Within rev-vdW-DF2, BN (P-6m2) (remark: doubtful: the result may have an error that comes from the set-up or the analysis) is found to have an electron band mass of 0.83 m_e.
CsRbSc$_{2}$Se$_{4}$ (C2/m) (uniaxially strained by -0.5% along [001]) was studied in DFT (LDA) (remark: doubtful), where its electron band mass equals 0.62 m_e.
Within DFT-PBE, Li$_{3}$SbTe$_{3}$S (R3m) is found to have an electron band mass of 0.42 m_e.
Ga2Al3P2As3 (R3m) was studied in DFT-PBE, where its electron band mass equals 0.11 m_e.
Ge2Sc2SeTe4 (Cm) was studied in DFT (r2SCAN) (remark: doubtful), where its electron band mass equals 0.83 m_e.
Experiment gives unstrained BP (zincblende, F-43m) an electron mass of 0.67 m_e (300 K). Within RPBE, wurtzite BP ((0001)-plane biaxial strain: -1%) is found to have an electron band mass of 0.35 m_e.
TaSbO5 (I4mm) was studied in mBJ, where its electron band mass equals 0.88 m_e.
HfZnO$_{3}$ (R32) (uniaxially strained by +2.25% along [0001]) was studied in PBE+U, where its electron band mass equals 0.37 m_e.
Within DFT (r2SCAN), Li$_{2}$LuInO$_{4}$ (I-4m2) is found to have an electron band mass of 0.39 m_e.
Within rev-vdW-DF2, HfZr$_{2}$TiO$_{8}$ (C222) (-3% strain along [100], no Poisson relaxation) is found to have an electron band mass of 0.81 m_e.
Within DFT-PBEsol, SnGeSi$_{2}$O$_{8}$ (Imm2) is found to have an electron band mass of 0.30 m_e.
Zn$_{4}$SnGeSi$_{2}$N$_{8}$ (P1) (uniaxially strained by -3% along [100]) was studied in DFT-PBE, where its electron band mass equals 0.23 m_e.
Mg$_{2}$ZnO$_{3}$ (I4/mmm) ((001)-plane biaxial strain: -1.6%) was studied in DFT-PBEsol, where its electron band mass equals 0.29 m_e.
Within DFT (LDA), GaB$_{3}$N$_{2}$As$_{2}$ (Pmm2) is found to have an electron band mass of 0.44 m_e.
An atomically thin sheet of CdS was studied in WC, where its electron band mass equals 0.50 m_e.
Ge$_{3}$Si$_{5}$ (Pm) (uniaxially strained by -0.8% along [100]) was studied in DFT-PBE (remark: doubtful: the gap is so narrow that the bands may be inverted), where its electron band mass equals 0.29 m_e.
Within DFT (LDA), HgZn5Te6 (Cm) is found to have an electron band mass of 0.06 m_e.
MgZnSi$_{2}$As$_{4}$ (I-4) was studied in DFT-PBEsol (remark: doubtful: the result may have an error that comes from the set-up or the analysis), where its electron band mass equals 0.15 m_e.
Ag$_{2}$InGaO$_{4}$ (C2/m) was studied in DFT (r2SCAN), where its electron band mass equals 0.32 m_e.
MgZn$_{2}$Se$_{3}$ (Imm2) (uniaxially strained by +1.5% along [001]) was studied in GLLB-SC, where its electron band mass equals 0.16 m_e.
KSbF6 (P42/mcm) (at 10 GPa) was studied in WC, where its electron band mass equals 0.94 m_e.
Within rev-vdW-DF2, PI$_{3}$ (R-3) (pressurized to 4 GPa) is found to have an electron band mass of 0.29 m_e.
Cs$_{3}$Rb$_{2}$Br$_{2}$I$_{3}$ (I4/mmm) (+2.4% strain along [001], no Poisson relaxation) was studied in DFT-PBEsol, where its electron band mass equals 0.36 m_e.
W2TeO9 (Cmmm) was studied in DFT (LDA) (remark: doubtful), where its electron band mass equals 0.24 m_e.